compound	space group	system	method	remark	result
sapphire (Al2O3)	-	calcium–zinc complex (Ca_Al–Zn_Al)	HSE06	the host may rearrange around Ca_Al–Zn_Al(+2)	pairing energy for Ca_Al^{•} + Zn_Al^{•} -> (Ca_Al–Zn_Al)^{••} (positive = bound) 0.71 eV
monoclinic HfO2	-	carbon–zirconium complex (C_O–Zr_Hf)	r2SCAN	C_O–Zr_Hf(+6) has rearranged away from the named sites; C_O–Zr_Hf(+6) may not be converged; the host may rearrange around C_O(+6); C_O(+6) may not be converged	pairing energy for C_O^{••••••} + Zr_Hf^{×} -> (C_O–Zr_Hf)^{••••••} (positive = bound) 0.00 eV
beta-Si3N4	P63/m	O on N's site next to Si on N's site	PBE0	the host may rearrange around O_N(-1)	pairing energy for O_N′ + Si_N′ -> (O_N–Si_N)′′ (positive = bound) 0.35 eV
c-BN	-	oxygen–vacancy complex (O_N–v_N)	HSE06	O_N–v_N can rearrange into a lower defect; v_N can rearrange into a lower defect	pairing energy for Fermi energy at the valence band edge (positive = bound) -1.86 eV; pairing energy for Fermi energy at mid-gap (positive = bound) -0.73 eV; pairing energy for Fermi energy at the conduction band edge (positive = bound) 1.80 eV; pairing energy for neutral defects (positive = bound) 3.27 eV
zinc blende GaAs	F-43m, #216	gallium–vacancy complex (Ga_As–v_As)	HSE06	Ga_As–v_As(-3) can rearrange into a lower defect; Ga_As–v_As can rearrange into a lower defect; v_As can rearrange into a lower defect	pairing energy for Ga_As′′ + v_As′ -> (Ga_As–v_As)′′′ (positive = bound) 0.08 eV
wurtzite AlN	P63mc	B on Al's site next to interstitial N	HSE06	-	pairing energy for Fermi energy at the valence band edge (positive = bound) 1.64 eV; pairing energy for Fermi energy at mid-gap (positive = bound) 1.70 eV; pairing energy for neutral defects (positive = bound) 1.74 eV
cubic diamond (C)	-	beryllium–sulfur complex (Be_C–S_C)	r2SCAN	-	pairing energy for Be_C′′ + S_C^{••} -> (Be_C–S_C)^{×} (positive = bound) 5.97 eV; pairing energy for Be_C′′ + S_C^{•} -> (Be_C–S_C)′ (positive = bound) 3.50 eV
α-quartz SiO2	P3221	Zr on Si's site next to interstitial F	HSE06	Zr_Si–F_i(+1) can rearrange into a lower defect; Zr_Si–F_i can rearrange into a lower defect; the host may rearrange around Zr_Si–F_i(+1); F_i(+1) can rearrange into a lower defect; F_i can rearrange into a lower defect	pairing energy for Zr_Si^{×} + F_i^{•} -> (Zr_Si–F_i)^{•} (positive = bound) 0.82 eV
beta-Ga2O3	C2/m	Al on Ga's site next to a vacancy of Ga	PBE0	Al_Ga–v_Ga can rearrange into a lower defect; v_Ga can rearrange into a lower defect	pairing energy for Al_Ga^{×} + v_Ga^{×} -> (Al_Ga–v_Ga)^{×} (positive = bound) -0.08 eV; pairing energy for Al_Ga^{×} + v_Ga′ -> (Al_Ga–v_Ga)′ (positive = bound) 0.03 eV; pairing energy for Al_Ga^{×} + v_Ga′′′ -> (Al_Ga–v_Ga)′′′ (positive = bound) 0.06 eV
diamond cubic Si	Fd-3m, #227	hydrogen–nitrogen complex (H_i–N_i)	HSE06	-	pairing energy for H_i^{•} + N_i′ -> (H_i–N_i)^{×} (positive = bound) 2.74 eV
ZrSiO4	I4_1/amd, #141	vacancy–hydrogen complex (v_O–H_i)	HSE06	-	pairing energy for v_O^{••} + H_i^{•} -> (v_O–H_i)^{•••} (positive = bound) -0.13 eV; pairing energy for v_O^{×} + H_i′ -> (v_O–H_i)′ (positive = bound) 0.64 eV; pairing energy for v_O′ + H_i′ -> (v_O–H_i)′′ (positive = bound) 0.96 eV; pairing energy for v_O′′ + H_i′ -> (v_O–H_i)′′′ (positive = bound) 0.76 eV
HfZrO4	Pc, #7	lanthanum–tungsten complex (La_Zr–W_Hf), an ordered alloy	r2SCAN	-	pairing energy for La_Zr^{×} + W_Hf^{••} -> (La_Zr–W_Hf)^{••} (positive = bound) 0.29 eV; pairing energy for La_Zr′ + W_Hf^{••} -> (La_Zr–W_Hf)^{•} (positive = bound) 0.59 eV; pairing energy for La_Zr′ + W_Hf^{•} -> (La_Zr–W_Hf)^{×} (positive = bound) 0.47 eV; pairing energy for La_Zr′ + W_Hf^{×} -> (La_Zr–W_Hf)′ (positive = bound) 0.17 eV; pairing energy for La_Zr′ + W_Hf′ -> (La_Zr–W_Hf)′′ (positive = bound) 0.04 eV; pairing energy for La_Zr′ + W_Hf′′ -> (La_Zr–W_Hf)′′′ (positive = bound) 0.13 eV